compound, space group, system, functional, remark, result
monoclinic NiMg₂Br₆, No. 12, "substitutional Cl impurity at the Br site (ClBr) (next to 2 Mg and 1 Ni), 1/18 substitution", PET-OMat-S (machine-learned potential), doubtful: it includes the strain energy of another functional's geometry, energy of substitution -0.57 eV
orthorhombic Al₄RuNbTi₂, No. 47, "substitutional W impurity at the Nb site (WNb), 1/4 substitution", HSEsol, -, density of electronic states g(E) within roughly 0.4 eV on either side of the Fermi level 0.484 states/eV per atom
rhombohedral Cu₂NiRh, No. 166, -, DFT-HSE06, -, density of electronic states g(E) within roughly 0.2 eV on either side of the Fermi level 0.219 states/eV per atom; degree of spin polarisation around EF 20.61 %; maximum site-projected spin moment 1.104 μ_B
tetragonal Zn₄PtY₅(110) surface, No. 123, d_slab = 7.5 Å, DFT-r2SCAN, -, γ_surf 1.18 J/m^2
SrCuGe2, P21/m, -, DFT-PBEsol, -, mean atomic volume 20.1 A^3/atom
orthorhombic Ru₆V₅Si(010) surface, No. 65, d_slab = 6.3 Å, DFT-HSE06, -, computed band gap Eg 0.00 eV
tetragonal BiGd₂O₂(100) surface, No. 139, d_slab = 3.9 Å, DFT-r2SCAN, doubtful, work function 4.40 eV
Fe2Co, I4/mmm, "(110) surface, 9.9 Å film", DFT-HSE06, "doubtful: the cells may be in different spin or electronic states, so their differences needn't come from the stated change", work function 4.71 eV